{"compound": "Ta5Mn", "space_group": "Cmmm, #65", "method": "PBEsol+DMFT", "maximum PM-phase persistent d-shell moment [μ_B]": 0.229, "largest unscreened (instantaneous) d-shell local moment [μ_B]": 1.919, "mass enhancement factor": 1.068}
{"compound": "Ni2Se", "space_group": "Cmcm, #63", "method": "PBEsol+DMFT", "maximum PM-phase persistent d-shell moment [μ_B]": 0.167, "largest unscreened (instantaneous) d-shell local moment [μ_B]": 1.038, "mass enhancement factor": 1.574}
{"compound": "Be8CoIrAl2", "space_group": "P-4m2, #115", "method": "PBEsol+DMFT", "maximum PM-phase persistent d-shell moment [μ_B]": 0.000, "largest unscreened (instantaneous) d-shell local moment [μ_B]": 1.302}
{"compound": "Cu2MnHfS4", "space_group": "I-42m", "system": "+2% biaxial strain in the (010) plane, other dimensions held", "method": "PBEsol+DMFT", "maximum PM-phase persistent d-shell moment [μ_B]": 4.785, "largest unscreened (instantaneous) d-shell local moment [μ_B]": 4.808}
{"compound": "V2CAs2", "space_group": "R-3m, #166", "method": "PBEsol+DMFT", "maximum PM-phase persistent d-shell moment [μ_B]": 0.131, "largest unscreened (instantaneous) d-shell local moment [μ_B]": 1.778, "mass enhancement factor": 1.151}
{"compound": "CaPtFeGe2", "space_group": "I-4m2", "system": "on the lattice of CaCuFeGe2", "method": "PBEsol+DMFT", "maximum PM-phase persistent d-shell moment [μ_B]": 0.593, "largest unscreened (instantaneous) d-shell local moment [μ_B]": 1.849, "mass enhancement factor": 1.499}
{"compound": "Ti4GaC2S", "space_group": "P-6m2, #187", "method": "PBEsol+DMFT", "maximum PM-phase persistent d-shell moment [μ_B]": 0.074, "largest unscreened (instantaneous) d-shell local moment [μ_B]": 1.554, "mass enhancement factor": 1.141}
{"compound": "BaIrRhP2", "space_group": "I-4m2, #119", "method": "PBEsol+DMFT", "maximum PM-phase persistent d-shell moment [μ_B]": 0.031, "largest unscreened (instantaneous) d-shell local moment [μ_B]": 1.181, "mass enhancement factor": 1.016}
{"compound": "VSn3S4Te4", "space_group": "C2, #5", "method": "PBEsol+DMFT", "maximum PM-phase persistent d-shell moment [μ_B]": 1.061, "largest unscreened (instantaneous) d-shell local moment [μ_B]": 2.034, "mass enhancement factor": 1.710}
{"compound": "NaLiBa2Nb4O12", "space_group": "I4/mmm, #139", "system": "pressure: 9 GPa", "method": "PBEsol+DMFT", "maximum PM-phase persistent d-shell moment [μ_B]": 0.116, "largest unscreened (instantaneous) d-shell local moment [μ_B]": 1.417, "mass enhancement factor": 1.144}
{"compound": "SrMnAl6", "space_group": "P4/mmm, #123", "method": "PBEsol+DMFT", "maximum PM-phase persistent d-shell moment [μ_B]": 2.406, "largest unscreened (instantaneous) d-shell local moment [μ_B]": 2.770}
{"compound": "Hf3FeIr2", "space_group": "P4/mmm, #123", "system": "in the unit cell of Hf3FeCo2", "method": "PBEsol+DMFT", "maximum PM-phase persistent d-shell moment [μ_B]": 0.596, "largest unscreened (instantaneous) d-shell local moment [μ_B]": 1.718, "mass enhancement factor": 1.403}